Simulation summary

We ran r²SCAN+rVV10 on an M-phase (P21/c) ZrO2 (011) film with 8 layers of metal ions and vacuum on both sides (+1.5% in-plane biaxial strain, unpassivated) (remark: not checked against measurements) and found that its σ_11 for bulk material strained to match the film (axis 1 along the 5.21 Å in-plane cell edge, tension positive) is 4.29 GPa, its σ_22 for bulk material strained to match the film (axis 2 in-plane and perpendicular to the 5.21 Å cell edge, tension positive) is 4.24 GPa, its in-plane shear stress along the 5.21 Å cell axis (absolute value, bulk reference at the same strain) is 0.61 GPa, its surface stress component parallel to the 5.21 Å lattice vector (positive = tensile) is -2.47 N/m, its tension-positive surface stress at right angles to the cell's 5.21 Å side is 1.18 N/m and its magnitude of the surface stress f_xy (x along the 5.21 Å cell edge) is 0.28 N/m.
We ran r²SCAN+rVV10 on a freestanding (110)-oriented Hf0.5Zr0.5O2 thin film 8 cation layers thick, cut from the ferroelectric orthorhombic Pca2_1 phase (clean slab, biaxial strain of +3%, polar axis along c, alternating Hf/Zr layers) (remark: not checked against measurements) and found that its σ_11 for bulk material strained to match the film (axis 1 along the 5.21 Å in-plane cell edge, tension positive) is 12.36 GPa, its σ_22 for bulk material strained to match the film (axis 2 in-plane and perpendicular to the 5.21 Å cell edge, tension positive) is 10.94 GPa, its in-plane shear stress along the 5.21 Å cell axis (absolute value, bulk reference at the same strain) is 0.02 GPa, its surface stress component parallel to the 5.21 Å lattice vector (positive = tensile) is -2.54 N/m, its tension-positive surface stress at right angles to the cell's 5.21 Å side is 0.87 N/m and its magnitude of the surface stress f_xy (x along the 5.21 Å cell edge) is 0.02 N/m.